DFT results

When orthorhombic rubidium potassium aluminum fluoride RbKAlF₅ [Pmmm, orthorhombic] is calculated with r²SCAN+D3(BJ), the lowest optical phonon at the zone centre (negative if imaginary) is 75.33 cm⁻¹, the mean electronic relative permittivity is 1.852 and the long-wavelength refractive index (mean over directions) is 1.361.

We ran MACE-MPA-0 (machine-learned potential) on HgTe [F-43m] (-3% biaxial strain in the (001) plane) and found that its lowest optical phonon at the zone centre (negative if imaginary) is 98.48 cm⁻¹.

We ran DFT (PBEsol) on LaMo2Si2C [P4/mmm] and found that its lowest optical phonon at the zone centre (negative if imaginary) is 127.5 cm⁻¹, its resistivity from phonons at 300 K (in the basal plane) is 36.20 μΩ cm, its resistivity from phonons at 300 K (along c) is 41.50 μΩ cm, its electron-phonon coupling constant λ is 0.510 and its electrons' mean free path at 300 K is 4.607 nm.

We ran DFT (r2SCAN) on tetragonal Ca-Zn-Ga-Al compound CaZnGa₂Al [I-4m2, tetragonal] ((001) plane strained biaxially by +3%) and found that its lowest optical phonon at the zone centre (negative if imaginary) is 73.49 cm⁻¹.

When hexagonal Mg-Cu-In compound MgCu₆In [P-6m2, hexagonal] is calculated with DFT (PBEsol), the lowest optical phonon at the zone centre (negative if imaginary) is 82.39 cm⁻¹, the resistivity from phonons at 300 K (in the basal plane) is 7.172 μΩ cm, the resistivity from phonons at 300 K (along c) is 4.428 μΩ cm, the electron-phonon coupling constant λ is 0.278 and the electrons' mean free path at 300 K is 17.44 nm.

We ran hybrid DFT (HSE06) on trigonal zinc titanium oxide Zn₂TiO₄ [P-3m1, trigonal] and found that its lowest optical phonon at the zone centre (negative if imaginary) is -69.07 cm⁻¹.

When tetragonal strontium copper oxide SrCuO₂ [P4/mmm, tetragonal] (at the lattice parameters of CaCuO₂) is calculated with MACE-MPA-0 (machine-learned potential), the lowest optical phonon at the zone centre (negative if imaginary) is 156.5 cm⁻¹.

When orthorhombic francium copper silver oxide Fr₂CuAgO₄ [Amm2, orthorhombic] (ε_[100] = +1%, uniaxial) is calculated with hybrid DFT (HSE06), the lowest optical phonon at the zone centre (negative if imaginary) is 38.47 cm⁻¹.

When trigonal CdMg₇S₅Se₃ [P3m1, trigonal] is calculated with DFT (r2SCAN), the lowest optical phonon at the zone centre (negative if imaginary) is 26.08 cm⁻¹, the mean electronic relative permittivity is 4.131, the long-wavelength refractive index (mean over directions) is 2.032 and the birefringence (extraordinary less ordinary index) is -0.001.

We ran MACE-MPA-0 (machine-learned potential) on orthorhombic cesium magnesium copper selenide CsMgCuSe₂ [Cmme, orthorhombic] and found that its lowest optical phonon at the zone centre (negative if imaginary) is -41.76 cm⁻¹.

We ran DFT (r2SCAN) on cubic hafnium sulfide HfS₂ [Fd-3m, cubic] and found that its lowest optical phonon at the zone centre (negative if imaginary) is 51.48 cm⁻¹, its mean lattice thermal conductivity at 300 K is 5.031 W/(m K) and its mean lattice thermal conductivity at 300 K with a single isotope of each element is 5.049 W/(m K).

We ran PET-MAD-S 1.6 (machine-learned potential) on tetragonal potassium platinum phosphide KPt₂P₂ [I4/mmm, tetragonal] and found that its lowest optical phonon at the zone centre (negative if imaginary) is 14.26 cm⁻¹.